First-principles data

We ran r²SCAN on an O atom (bonded to 2 In and 1 Zn; 2.93 Å from the defect) at interstitial H (charge +1; as a hydroxyl; nearest metals In at 2.5 Å, In at 2.5 Å, Zn at 2.6 Å, In at 2.7 Å and In at 2.7 Å) in low-density a-InGaZnO4 (ρ = 4.75 g/cm³) (remark: not checked against measurements; a learned potential made the glass; without the cell's charged background, about 0.2 eV higher per unit of positive charge; with the core hole its sign may differ) and found that its initial-state O 1s core-level binding energy shift relative to the O average in the defect-free film is 0.27 eV and its initial-state chemical shift of the O 1s XPS binding energy from the same atom's defect-free value is 0.46 eV. We ran r²SCAN on an O atom (bonded to 3 In; 3.26 Å from the defect) at an O vacancy holding two H (charge 0; as two H on metals; the missing O was bonded to 4 In; nearest metals In at 2.0 Å, In at 2.2 Å, In at 2.3 Å, In at 2.6 Å and In at 3.7 Å) in amorphous In2O3 (remark: not checked against measurements; a learned potential made the glass; with the core hole its sign may differ) and found that its initial-state O 1s core-level binding energy shift relative to the O average in the defect-free film is -0.33 eV and its initial-state chemical shift of the O 1s XPS binding energy from the same atom's defect-free value is -0.03 eV. We ran r²SCAN on an O atom (bonded to 2 In and 2 Zn; to 1 In and 2 Zn without the defect; 3.00 Å from the defect) at interstitial H (charge -1; as H on metal; nearest metals Ga at 1.6 Å, Zn at 2.1 Å, In at 3.1 Å, Zn at 3.2 Å and In at 3.3 Å) in a-In–Ga–Zn–O with cation ratio In:Ga:Zn = 3:1:2 (remark: not checked against measurements; a learned potential made the glass; usually not the lowest form at this charge; includes a lasting rearrangement of the glass; without the cell's charged background, about 0.2 eV higher per unit of positive charge; with the core hole its sign may differ) and found that its initial-state O 1s core-level binding energy shift relative to the O average in the defect-free film is -0.47 eV and its initial-state chemical shift of the O 1s XPS binding energy from the same atom's defect-free value is 0.22 eV.